Task: estimate the DD-RSH-CAM result for the point defect Gd$_{Al}$ in ordered Ga$_{0.5}$Al$_{0.5}$Sb [P-4m2, tetragonal] (atomically ordered alloy).
Answer: nearest-neighbour distance d$_{NN}$ of Gd (neighbour: Sb), charge 0 2.94 Å and Gd dopant offset from the lattice site at q = 0 2.26 Å